Within DFT-HSE06, delafossite KErSe$_2$ (remark: 4f levels left out) is found to have a calculated bandgap energy of 2.74 eV. Zr$_3$Ni$_3$PdAs$_4$ in Pm, No. 6 was studied in DFT-r2SCAN, where its Ni–As nearest-neighbor distance equals 2.38 Å, its Pd–As nearest-neighbor distance equals 2.48 Å and its Zr–As nearest-neighbor distance equals 2.61 Å. Sc$_4$Au$_2$In$_5$ in P2/m, No. 10 was studied in DFT-r2SCAN, where its C$_{46}$ equals 2.3 GPa. Within r2SCAN+rVV10, Cs$_2$IBr$_7$ in I4/mmm, No. 139 is found to have an electron density-of-states effective mass of 3.1 m₀, a conduction band effective density of states N$_c$ at 300 K of 1.4e+20 cm^-3, a splitting between the lowest and second-lowest conduction bands of 0.14 eV, an effective hole mass of 0.45 m₀, a hole DOS effective mass of 3.5 m₀ and a 300 K effective density of valence-band states N$_V$ of 1.7e+20 cm^-3. Within r2SCAN+rVV10, Sc$_4$Bi$_3$As in Cmmm, No. 65 is found to have a shear modulus of 41.5 GPa, an E-modulus of 104 GPa, a ν of 0.26, a D$_{calc}$ of 7.30 g/cm^3, a bulk modulus of elasticity of 71.8 GPa and a universal anisotropy index A^U of 0.86. YZrAg in Cmcm, No. 63 was studied in DFT-r2SCAN, where its imaginary part of the interband dielectric function at 0.5 eV equals 65, its imaginary part of the interband dielectric function at 0.75 eV equals 45, its imaginary part of the interband dielectric function at 1 eV equals 36, its imaginary part of the interband dielectric function at 1.25 eV equals 27, its imaginary part of the interband dielectric function at 1.5 eV equals 26 and its imaginary part of the interband dielectric function at 2 eV equals 19. AgInAl$_4$Te$_8$ in C2, No. 5 was studied in r2SCAN+rVV10, where its EFG V$_{zz}$ (Ag) equals -0.90 ×10²¹ V/m², its asymmetry parameter of the electric field gradient at Ag equals 0.38, its EFG V$_{zz}$ (In) equals 1.79 ×10²¹ V/m², its asymmetry parameter of the electric field gradient at In equals 0.69, its In NQCC (absolute value) equals 33.5 MHz and its highest ν$_{NQR}$(In) equals 5.36 MHz. VPd6Au in P4/mmm was studied in DFT-r2SCAN, where its calculated E$_g$^SOC equals 0.00 eV. Within DFT-HSE06, CaCo(CO$_3$)$_2$ in R-3, No. 148 is found to have a maximum absolute local magnetic moment on Co (atomic-sphere integration) of 2.66 μB. BiAsTe$_3$ in P2$_1$/m, No. 11 was studied in r2SCAN+rVV10, where its bismuth 6s occupation number per atom equals 2.0, its centre of gravity of the occupied Bi 6s states with respect to the top of the valence band equals -10.82 eV, its bismuth 6p occupation number per atom equals 2.6, its centre of gravity of the occupied Bi 6p states with respect to the top of the valence band equals -3.63 eV, its arsenic 4s occupation number per atom equals 1.9 and its centre of gravity of the occupied As 4s states with respect to the top of the valence band equals -10.47 eV. C10H4O4Pb in P-1 was studied in r2SCAN+rVV10, where its distance to the convex hull equals 287 meV atom⁻¹, its cohesion energy equals 5.64 eV atom⁻¹, its D$_{calc}$ equals 3.00 g/cm^3 and its E$_{form}$ (SOC) equals -0.308 eV atom⁻¹. Within r2SCAN+rVV10, Y$_2$CuScTe$_5$ in Cmc2$_1$, No. 36 is found to have a calculated bandgap energy of 0.20 eV. Sc$_{12}$Ni$_6$Zn in Im-3, No. 204 was studied in DFT-r2SCAN, where its shear modulus equals 31.5 GPa, its E-modulus equals 83.4 GPa, its ν equals 0.32, its D$_{calc}$ equals 4.43 g/cm^3, its bulk modulus of elasticity equals 78.9 GPa and its universal anisotropy index A^U equals 0.01. Within DFT-r2SCAN, Y$_4$Zn in C2/m, No. 12 is found to have a C$_{44}$ of 36.4 GPa, a C$_{55}$ of 12.3 GPa, a C$_{66}$ of 35.6 GPa, a C$_{15}$ of 8.2 GPa, a C$_{25}$ of -0.7 GPa and a C$_{35}$ of -12.8 GPa. YTa$_2$Ge$_2$ in I4/mmm, No. 139 was studied in DFT-r2SCAN, where its Fermi-level density of states g(E$_F$) in the presence of SOC equals 0.31 per eV per atom. Ni2Pd3Pt in C2/m was studied in DFT-r2SCAN, where its average Bader charge of Ni equals 0.37 e, its average Bader charge of Pd equals -0.09 e and its average Bader charge of Pt equals -0.47 e. LiInAl2Cl8 in P-3m1 was studied in r2SCAN+rVV10, where its indium 5s occupation number per atom equals 2.0, its centre of gravity of the occupied In 5s states with respect to the top of the valence band equals -1.37 eV, its indium 5p occupation number per atom equals 0.6, its aluminum 3p occupation number per atom equals 1.4, its chlorine 3p occupation number per atom equals 5.5 and its centre of gravity of the occupied Cl 3p states with respect to the top of the valence band equals -2.38 eV. Within DFT-r2SCAN, Ba$_2$Ge$_2$Si in C2/m, No. 12 is found to have a mean imaginary part of the interband dielectric function from 800 to 2500 nm of 20. Rb2PtBr4 in I4/mmm was studied in r2SCAN+rVV10, where its rubidium 4p occupation number per atom equals 6.0, its centre of gravity of the occupied Rb 4p states with respect to the top of the valence band equals -9.76 eV, its platinum 5d occupation number per atom equals 8.8, its centre of gravity of the occupied Pt 5d states with respect to the top of the valence band equals -1.47 eV, its bromine 4p occupation number per atom equals 5.5 and its centre of gravity of the occupied Br 4p states with respect to the top of the valence band equals -2.22 eV. Sc$_3$FeGa$_3$Sn$_2$ in P-62m, No. 189 was studied in r2SCAN with spin–orbit coupling, where its anisotropy constant K equals 0.088 MJ/m³ and its E$_{MCA}$ equals 0.095 meV per magnetic atom. Within DFT-r2SCAN, SrPt2GeSb in P21/m is found to have a Drude plasma frequency of 4.60 eV, a Fermi-surface rms average of v$_F$ of 6.61 ×10⁵ m/s, a λ × ρ$_0$ of 16.1 ×10⁻¹⁶ Ω m², a ħω_p,min of 3.10 eV, a largest principal plasma frequency of 5.25 eV and a resistivity × MFP along the best axis of 12.7 ×10⁻¹⁶ Ω m². Within DFT-r2SCAN, ScPd$_{14}$Cu in P4/mmm, No. 123 is found to have a Pd–Cu nearest-neighbor distance of 2.74 Å, a nearest-neighbour Pd–Pd distance of 2.74 Å and a Sc–Pd nearest-neighbor distance of 2.75 Å. Within r2SCAN+rVV10, Rb$_2$MgSe$_2$ in Ibam, No. 72 is found to have an EFG V$_{zz}$ (Rb) of -2.89 ×10²¹ V/m², an asymmetry parameter of the electric field gradient at Rb of 0.34, a Rb NQCC (absolute value) of 9.33 MHz, a highest ν$_{NQR}$(Rb) of 4.75 MHz, an EFG V$_{zz}$ (Mg) of -0.60 ×10²¹ V/m² and an asymmetry parameter of the electric field gradient at Mg of 0.05. Hf$_6$NbZn$_5$ in Immm, No. 71 was studied in DFT-r2SCAN, where its maximum ρλ over the transport axes equals 22.4 ×10⁻¹⁶ Ω m². CrNbTe$_4$ in P2/m, No. 10 was studied in r2SCAN+rVV10, where its tellurium 5p occupation number per atom equals 4.3 and its centre of gravity of the occupied Te 5p states with respect to the Fermi energy equals -2.95 eV. C$_{10}$H$_{15}$ClN$_4$O$_4$ in P2$_1$, No. 4 was studied in r2SCAN+rVV10, where its nitrogen 2p occupation number per atom equals 2.9, its centre of gravity of the occupied N 2p states with respect to the top of the valence band equals -5.69 eV, its chlorine 3p occupation number per atom equals 5.1 and its centre of gravity of the occupied Cl 3p states with respect to the top of the valence band equals -3.15 eV. RbTlCaCl4 in I4mm was studied in r2SCAN+rVV10, where its distance to the convex hull equals 53 meV atom⁻¹, its cohesion energy equals 3.70 eV atom⁻¹, its D$_{calc}$ equals 3.51 g/cm^3 and its E$_{form}$ (SOC) equals -2.156 eV atom⁻¹. Within r2SCAN+U, Cd$_2$MnNbO$_6$ in C2/m, No. 12 is found to have an electron effective mass along c of 0.63 m₀ and a b-axis electron effective mass of 0.64 m₀. Within DFT-r2SCAN, Sc$_2$Nb$_3$Si$_3$ in Amm2, No. 38 is found to have an average Bader charge of Sc of 1.45 e, an average Bader charge of Nb of 0.61 e and an average Bader charge of Si of -1.58 e. C$_5$H$_4$CdN$_2$O$_5$ in P2$_1$/c, No. 14 was studied in r2SCAN+rVV10, where its average Bader charge of Cd equals 1.42 e, its average Bader charge of C equals 1.10 e, its average Bader charge of O equals -1.26 e, its average Bader charge of N equals -1.33 e and its average Bader charge of H equals 0.51 e. Sc$_2$HfRu$_2$ in Cmmm, No. 65 was studied in DFT-r2SCAN, where its average Bader charge of Sc equals 1.19 e, its average Bader charge of Hf equals 1.56 e and its average Bader charge of Ru equals -1.97 e. Within DFT-r2SCAN, Yb$_8$Tl$_3$ in P-1, No. 2 is found to have an avg. Bader vol. (Yb) of 23.6 Å^3 and an avg. Bader vol. (Tl) of 48.8 Å^3.